Calculated properties

Within r2SCAN shifted to the HSE06 gap, tetragonal Rb2BaP4O12 (I-4) is found to have a refractive index n (λ → ∞) of 1.54, an ε_∞ of 2.37, a real refractive index (589 nm) of 1.55, a birefringence Δn at long wavelengths of 0.014, a double refraction for 589 nm light of 0.014 and a V_d of 79.

monoclinic RbK2YF6 (P21/c) was studied in r2SCAN shifted to the HSE06 gap, where its refractive index n (λ → ∞) equals 1.40, its ε_∞ equals 1.96, its real refractive index (589 nm) equals 1.41, its birefringence Δn at long wavelengths equals 0.006, its double refraction for 589 nm light equals 0.006 and its V_d equals 97.

tetragonal Sr3Sc2O5Cl2 (I4/mmm) was studied in r2SCAN shifted to the HSE06 gap, where its refractive index n (λ → ∞) equals 1.86, its ε_∞ equals 3.44, its real refractive index (589 nm) equals 1.88, its birefringence Δn at long wavelengths equals 0.011, its double refraction for 589 nm light equals 0.012 and its V_d equals 45.

orthorhombic ScSbTe3 (Pnma) was studied in r2SCAN+rVV10 shifted to the HSE06 gap, where its refractive index n (λ → ∞) equals 3.61, its ε_∞ equals 13.0, its real refractive index (589 nm) equals 4.82, its birefringence Δn at long wavelengths equals 0.181, its double refraction for 589 nm light equals 1.027 and its direct absorption onset at α = 1 μm⁻¹ equals 1.33 eV.

tetragonal Cs4Pb3F10 (I4/mmm) was studied in r2SCAN shifted to the HSE06 gap, where its refractive index n (λ → ∞) equals 1.66, its ε_∞ equals 2.77, its real refractive index (589 nm) equals 1.70, its birefringence Δn at long wavelengths equals 0.003, its double refraction for 589 nm light equals 0.006 and its V_d equals 27.

tetragonal CeGdO2Te (I4mm) was studied in r2SCAN shifted to the HSE06 gap, where its refractive index n (λ → ∞) equals 2.38, its ε_∞ equals 5.65, its real refractive index (589 nm) equals 2.50, its birefringence Δn at long wavelengths equals 0.113, its double refraction for 589 nm light equals 0.101 and its direct absorption onset at α = 1 μm⁻¹ equals 2.50 eV.

Within r2SCAN+rVV10 shifted to the HSE06 gap, rhombohedral Ba3V2Se8 (R-3m) is found to have a refractive index n (λ → ∞) of 2.83, an ε_∞ of 8.02, a real refractive index (589 nm) of 3.49, a birefringence Δn at long wavelengths of 0.096, a double refraction for 589 nm light of 0.320 and a direct absorption onset at α = 1 μm⁻¹ of 1.75 eV.

monoclinic RbUCl5 (C2/c) was studied in r2SCAN+U shifted to the HSE06 gap, where its refractive index n (λ → ∞) equals 1.65, its ε_∞ equals 2.72, its real refractive index (589 nm) equals 1.68, its birefringence Δn at long wavelengths equals 0.056, its double refraction for 589 nm light equals 0.062 and its V_d equals 33.

hexagonal PbO (P63mc) was studied in r2SCAN+rVV10 shifted to the HSE06 gap, where its refractive index n (λ → ∞) equals 2.37, its ε_∞ equals 5.59, its real refractive index (589 nm) equals 2.52, its birefringence Δn at long wavelengths equals 0.003, its double refraction for 589 nm light equals 0.002 and its direct absorption onset at α = 1 μm⁻¹ equals 2.96 eV. Experiment gives PbO (massicot, Pbcm) a size of the birefringence of 0.2. Experiment gives PbO (phase not stated) a refractive index of 2.6 (at 589 nm).

Within r2SCAN shifted to the HSE06 gap, monoclinic Li2NpS3 (C2/m) is found to have a refractive index n (λ → ∞) of 2.37, an ε_∞ of 5.62, a real refractive index (589 nm) of 2.54, a birefringence Δn at long wavelengths of 0.130, a double refraction for 589 nm light of 0.192 and a direct absorption onset at α = 1 μm⁻¹ of 2.62 eV.

Within r2SCAN+rVV10 shifted to the HSE06 gap, Rb4Ce3S8 (R-3m) is found to have a refractive index n (λ → ∞) of 2.21, an ε_∞ of 4.91, a real refractive index (589 nm) of 2.62, a birefringence Δn at long wavelengths of 0.224, a double refraction for 589 nm light of 0.515 and a direct absorption onset at α = 1 μm⁻¹ of 2.08 eV.

Within r2SCAN+U shifted to the HSE06 gap, tetragonal Mn3O2F4 (P42/mnm) is found to have a refractive index n (λ → ∞) of 1.84, an ε_∞ of 3.40, a real refractive index (589 nm) of 1.93, a birefringence Δn at long wavelengths of 0.169, a double refraction for 589 nm light of 0.207 and a V_d of 10.

Within r2SCAN+rVV10 shifted to the HSE06 gap, monoclinic GaUI6 (C2/m) is found to have a refractive index n (λ → ∞) of 4.73, an ε_∞ of 22.4, a real refractive index (589 nm) of 2.50, a birefringence Δn at long wavelengths of 3.453, a double refraction for 589 nm light of 0.178 and a direct absorption onset at α = 1 μm⁻¹ of 0.16 eV.

Within r2SCAN shifted to the HSE06 gap, B3 ZnO is found to have a refractive index n (λ → ∞) of 1.96, an ε_∞ of 3.85, a real refractive index (589 nm) of 2.10, a direct absorption onset at α = 1 μm⁻¹ of 2.41 eV, a theoretical absorption onset relative to the band gap of 0.00 eV and a direct absorption onset at α = 10 μm⁻¹ of 3.03 eV. Experiment gives ZnO (P63mc) a refractive index of 2.008 (298 K) and an electronic permittivity of 3.7.

monoclinic C8H8CuN2O6 (P21/c) was studied in r2SCAN+rVV10 shifted to the HSE06 gap, where its refractive index n (λ → ∞) equals 1.58, its ε_∞ equals 2.51, its real refractive index (589 nm) equals 1.60, its birefringence Δn at long wavelengths equals 0.125, its double refraction for 589 nm light equals 0.132 and its V_d equals 65.

Within r2SCAN+rVV10 shifted to the HSE06 gap, tetragonal Cs2Sr2BiAs (P4mm) is found to have a refractive index n (λ → ∞) of 2.51, an ε_∞ of 6.29, a real refractive index (589 nm) of 3.18, a birefringence Δn at long wavelengths of 0.027, a double refraction for 589 nm light of 0.139 and a direct absorption onset at α = 1 μm⁻¹ of 2.00 eV.

BaCdNiF6 (P-31c) was studied in r2SCAN+U shifted to the HSE06 gap, where its refractive index n (λ → ∞) equals 1.50, its ε_∞ equals 2.24, its real refractive index (589 nm) equals 1.51, its birefringence Δn at long wavelengths equals 0.009, its double refraction for 589 nm light equals 0.010 and its V_d equals 71.

Within r2SCAN shifted to the HSE06 gap, orthorhombic CsZnScF6 (Imma) is found to have a refractive index n (λ → ∞) of 1.47, an ε_∞ of 2.17, a real refractive index (589 nm) of 1.48, a birefringence Δn at long wavelengths of 0.020, a double refraction for 589 nm light of 0.021 and a V_d of 83.

rhombohedral CaAl2GeO6 (R-3) was studied in r2SCAN shifted to the HSE06 gap, where its refractive index n (λ → ∞) equals 1.69, its ε_∞ equals 2.86, its real refractive index (589 nm) equals 1.71, its birefringence Δn at long wavelengths equals 0.008, its double refraction for 589 nm light equals 0.008 and its V_d equals 66.

RbMnZnH6 (P-6m2) was studied in r2SCAN shifted to the HSE06 gap, where its refractive index n (λ → ∞) equals 2.09, its ε_∞ equals 4.36, its real refractive index (589 nm) equals 3.23, its birefringence Δn at long wavelengths equals 0.409, its double refraction for 589 nm light equals 1.873 and its direct absorption onset at α = 1 μm⁻¹ equals 2.12 eV.

Within r2SCAN+rVV10 shifted to the HSE06 gap, rhombohedral Cs2Zr(BO3)2 (R-3m) is found to have a refractive index n (λ → ∞) of 1.77, an ε_∞ of 3.13, a real refractive index (589 nm) of 1.79, a birefringence Δn at long wavelengths of 0.086, a double refraction for 589 nm light of 0.092 and a V_d of 49.

triclinic Ca2FeTeO6 (P-1) was studied in r2SCAN+U shifted to the HSE06 gap, where its refractive index n (λ → ∞) equals 1.97, its ε_∞ equals 3.86, its real refractive index (589 nm) equals 2.02, its birefringence Δn at long wavelengths equals 0.025, its double refraction for 589 nm light equals 0.033 and its direct absorption onset at α = 1 μm⁻¹ equals 3.28 eV.

K4RhO5 (I4) was studied in r2SCAN shifted to the HSE06 gap, where its refractive index n (λ → ∞) equals 2.09, its ε_∞ equals 4.37, its real refractive index (589 nm) equals 2.52, its birefringence Δn at long wavelengths equals 0.336, its double refraction for 589 nm light equals 0.697 and its direct absorption onset at α = 1 μm⁻¹ equals 2.20 eV.

Within r2SCAN+rVV10 shifted to the HSE06 gap, orthorhombic Na2ZnBr4 (Pnma) is found to have a refractive index n (λ → ∞) of 1.73, an ε_∞ of 2.99, a real refractive index (589 nm) of 1.76, a birefringence Δn at long wavelengths of 0.020, a double refraction for 589 nm light of 0.022 and a V_d of 34.

CsRb3Cd2Pb2 (Pm) was studied in r2SCAN shifted to the HSE06 gap, where its refractive index n (λ → ∞) equals 3.49, its ε_∞ equals 12.1, its real refractive index (589 nm) equals 3.40, its birefringence Δn at long wavelengths equals 0.780, its double refraction for 589 nm light equals 1.736 and its direct absorption onset at α = 1 μm⁻¹ equals 0.74 eV.

Within r2SCAN+rVV10 shifted to the HSE06 gap, trigonal Cs2RbBi2Cl9 (P321) is found to have a refractive index n (λ → ∞) of 1.90, an ε_∞ of 3.59, a real refractive index (589 nm) of 1.96, a birefringence Δn at long wavelengths of 0.001, a double refraction for 589 nm light of 0.000 and a V_d of 17.

monoclinic Na3Pu2Cl8 (C2/m) was studied in r2SCAN+rVV10 shifted to the HSE06 gap, where its refractive index n (λ → ∞) equals 2.45, its ε_∞ equals 6.01, its real refractive index (589 nm) equals 1.81, its birefringence Δn at long wavelengths equals 1.667, its double refraction for 589 nm light equals 0.175 and its direct absorption onset at α = 1 μm⁻¹ equals 0.54 eV.

cubic Cs3Sb (Fm-3m) was studied in r2SCAN+rVV10 shifted to the HSE06 gap, where its refractive index n (λ → ∞) equals 2.62, its ε_∞ equals 6.89, its real refractive index (589 nm) equals 3.68, its direct absorption onset at α = 1 μm⁻¹ equals 1.77 eV, its theoretical absorption onset relative to the band gap equals 0.27 eV and its direct absorption onset at α = 10 μm⁻¹ equals 2.09 eV. In the lab, Cs3Sb (phase not stated) shows a refractive index of 3.81 (at 650 nm).

Within r2SCAN shifted to the HSE06 gap, CsKSeO3 (P-3m1) is found to have a refractive index n (λ → ∞) of 1.68, an ε_∞ of 2.82, a real refractive index (589 nm) of 1.70, a birefringence Δn at long wavelengths of 0.090, a double refraction for 589 nm light of 0.097 and a V_d of 43.

CuMnVO4 (Cmcm) was studied in r2SCAN+U shifted to the HSE06 gap, where its refractive index n (λ → ∞) equals 2.41, its ε_∞ equals 5.79, its real refractive index (589 nm) equals 2.67, its birefringence Δn at long wavelengths equals 0.414, its double refraction for 589 nm light equals 0.684 and its direct absorption onset at α = 1 μm⁻¹ equals 2.52 eV.

triclinic KAuH2Cl8 (P-1) was studied in r2SCAN+rVV10 shifted to the HSE06 gap, where its refractive index n (λ → ∞) equals 1.85, its ε_∞ equals 3.41, its real refractive index (589 nm) equals 1.92, its birefringence Δn at long wavelengths equals 0.274, its double refraction for 589 nm light equals 0.326 and its V_d equals 15.

Within r2SCAN+rVV10 shifted to the HSE06 gap, monoclinic C22H12N2 (P21/c) is found to have a refractive index n (λ → ∞) of 2.16, an ε_∞ of 4.66, a real refractive index (589 nm) of 2.48, a birefringence Δn at long wavelengths of 0.969, a double refraction for 589 nm light of 1.436 and a direct absorption onset at α = 1 μm⁻¹ of 2.65 eV.